1. hydroxylated α-cristobalite SiO2(101) (single silanols, 4.9 OH/nm²), band of the antisymmetric C-H stretch of CH3 bonded to N (the higher in wavenumber of 2 such; 3 modes per cell) at the reacting site after the step O-SiMe3* + ZrCp(NMe2)3 → O-Zr(C5H5)(NMe2)2* + SiMe3(NMe2) (earlier: SiMe3(NMe2) binds at O-H and loses NMe2 as HNMe2), 1.6 nm² cell: rev-vdW-DF2 (remark: such values missed their lab check in r2SCAN+rVV10; the product may have lower forms) intensity-weighted mean harmonic frequency 3026 cm-1
2. β-Si3N4(0001) with 6.0 NH2 and 6.0 NH per nm², loss peak (mostly the scissor of NH2 bonded to Si) in the infrared difference spectrum (after less before, reacting groups only, field normal to the surface, 20 cm-1 line width) of the step N-H* + HfBr4 → N-HfBr3* + HBr, 1.5 nm² cell: r2SCAN+rVV10 (remark: such values missed their lab check in r2SCAN+rVV10; the product may have lower forms) wave number (harmonic) 1537 cm-1
3. Si(100)-p(2×2) (clean, buckled dimers), band of the skeletal bend at CH bonded to two C and Hf (mixed with the bend of CH bonded to two C and Hf; skeletal bend at Hf bonded to five C, two N and two Si; the higher in wavenumber of 2 such; one mode per cell) at the reacting site after the step HfCp(NMe2)3 → Hf(C5H5)(NMe2)2* + NMe2*, 1.2 nm² cell: DFT-PBEsol (remark: the product may have lower forms) wave number (harmonic) 829 cm-1
4. cubic Y2O3 [Ia-3], defect pair of a vacancy on the Y sublattice and a N-on-O substitution (VY–NO), charge +4, C1 symmetry, local vibrational mode: the 2nd highest of 6: PBEsol at r2SCAN's lattice (remark: its lab check passed, but had no case like this) wave number within the harmonic approximation 1339 cm-1
5. clean MgO(100) slab, band of the rock of CH3 bonded to N (the 3rd highest in wavenumber of 3 such; 2 modes per cell) at the reacting site after the step SiMe3(NMe2) → SiMe3* + NMe2*, 1.4 nm² cell: rev-vdW-DF2 (remark: such values missed their lab check in r2SCAN+rVV10; the product may have lower forms) intensity-weighted mean harmonic frequency 1054 cm-1
6. wurtzite GaN, defect pair of a S-on-N substitution and a Fe-on-Ga substitution (SN–FeGa), charge 0, Cs symmetry, local vibrational mode: the 2nd highest of 3, in a phonon gap: PBEsol at r2SCAN's lattice (remark: its lab check passed, but had no case like this) wave number within the harmonic approximation 390 cm-1
7. clean InP(110) slab, band of the symmetric C-H stretch of CH3 bonded to N (one mode per cell) at the reacting site after the step SiMe3(NMe2) → SiMe3* + NMe2*, 1.5 nm² cell: r2SCAN+rVV10 (remark: the product may have lower forms) wave number (harmonic) 2895 cm-1, fundamental frequency in the Morse oscillator model 2763 cm-1, harmonic frequency with H replaced by D 2080 cm-1
8. hydroxylated α-Al2O3(0001) slab bearing 15.3 bridging OH per square nanometer of surface, band of the O-H stretch of weakly hydrogen-bonded OH bonded to two Al (the lower in wavenumber of 2 such; one mode per cell) at the reacting site before the step O-SiMe3* + AlMe3 → O-AlMe2* + SiMe4 (earlier: SiMe3(NMe2) binds at O-H and loses NMe2 as HNMe2), 1.4 nm² cell: DFT-PBEsol (remark: such values missed their lab check in r2SCAN+rVV10) wave number (harmonic) 3716 cm-1
9. cubic ZnSe, defect pair of an In-on-Zn substitution and an Al-on-Zn substitution (InZn–AlZn), charge 0, Cs symmetry, local vibrational mode: the 2nd highest of 3: RPBE at r2SCAN's lattice ω_harm (64-site cell, 1 k-point) 334 cm-1
10. amorphous InGaZnO4 with 6.9 OH/nm², band of the bend of OH bonded to In and Zn (mixed with the Ga-O stretch of O bonded to Ga and Si; the lower in wavenumber of 2 such; one mode per cell) at the reacting site after the step O-H* + O-SiH2(NEt2)* → (O)2SiH2* + HNEt2 (earlier: SiH2(NEt2)2 binds at O-H and loses NEt2 as HNEt2), 1.2 nm² cell: rev-vdW-DF2 (remark: such values missed their lab check in r2SCAN+rVV10; one small patch, and a learned potential made the glass; the product may have lower forms; less sure, as it couples to atoms that were held) wave number (harmonic) 590 cm-1
11. m-HfO2(-111) surface without adsorbates, band of the Mo-Cl stretch of Cl bonded to Mo (one mode per cell) at the reacting site after the step MoCl5 → MoCl4* + Cl*, 1.3 nm² cell: rev-vdW-DF2 (remark: such values missed their lab check in r2SCAN+rVV10; the product may have lower forms) wave number (harmonic) 411 cm-1
12. ZrO2(001) (monoclinic, hydroxylated, 7.5 bridging OH/nm²), band of the O-H stretch of OH bonded to two Zr (3 modes per cell) at the reacting site before the step O-H* + MoO2Cl2 → O-MoO2Cl* + HCl, 1.1 nm² cell: DFT-PBEsol (remark: such values missed their lab check in r2SCAN+rVV10) intensity-weighted mean harmonic frequency 3700 cm-1